DFT results

HfWZr2Si4 (space group Pmm2, #25) | HISS | theoretical VBM–CBM gap 0.0 eV
CsNaBi2Ti4O12 (space group Amm2), -1.5% biaxial strain in the (001) plane | HSE06 | longest Na bond length in the first coordination shell 2.603 Å | ε⊥ (normal to the (001) plane) 1.781 %
Pd5PbGe (space group P4/mmm) | PBEsol | elastic tensor component C33 234.1 GPa | elastic tensor component C44 65.45 GPa | polycrystalline Poisson's ratio ν (Hill average) 0.338 | polycrystalline longitudinal elastic wave velocity vl 4.514 km s⁻¹ | transverse wave speed cT in a polycrystalline solid 2.234 km s⁻¹ | θD from elastic constants 294.9 K
Sr2ZrPt3Sb4 (space group P-4m2) | LDA+SOC | average DOS within approximately ±0.2 eV of the Fermi level 0.442 states/eV per atom
PbSnMgTe3 (space group Imm2, #44) | GW (G0W0@HSE06) | theoretical minimum vertical band gap 1.357 eV
RuPt (space group P4/mmm, #123) | PBEsol+SOC | average DOS within approximately ±0.2 eV of the Fermi level 1.360 states/eV per atom
Ga2AlAs3 (space group Cmc21, #36) | PBEsol | average electron effective mass 0.06 m₀
Nb3Ru (space group Cmcm), +3% biaxial strain in the (001) plane | r²SCAN | lattice parameter a 6.647 Å | b-axis lattice constant 9.356 Å | cell length c 4.421 Å | ρ 9.175 g/cc | average nearest-neighbor distance 2.759 Å | minimum first-shell distance around Nb 2.753 Å
InGaSb2 (space group P-4m2, #115) | r²SCAN | V/N 26 Å³/atom
VTeS (space group P2/m), spins ferromagnetic | rVV10 | V/N 22 Å³/atom
Ba4SbAsBr2 (space group I-4m2, #119) | r²SCAN | incompressibility 26 GPa
Rn (space group P63/mmc, #194) | rVV10 | mh* (harmonic average over directions) 0.916 m₀ | arithmetic mean of the Voigt and Reuss shear moduli 3.28 GPa | Hill Young's modulus EH 8.48 GPa | elastic tensor component C11 11.53 GPa | elastic tensor component C12 5.30 GPa
Lu6P2SbAs3 (space group Cm, #8) | r2SCAN+D3(BJ)-ATM | average DOS within approximately ±0.4 eV of the Fermi level 0.117 states/eV per atom
ScAl3B2N6 (space group P3m1, #156), at 10 GPa | PET-OMat-S (machine-learned potential) | V/N 9 Å³/atom
CoPt7Si2 (space group I4/mmm, #139) | SCAN (remark: doubtful: the cell isn't fully relaxed) | average DOS within approximately ±0.2 eV of the Fermi level 0.637 states/eV per atom | spin polarization near the Fermi level -33.85 % | maximum site-projected spin moment 2.362 Bohr magnetons
Pb5SnS5Se (space group Pm, #6) | PBEsol | enthalpy of formation -0.5 eV/atom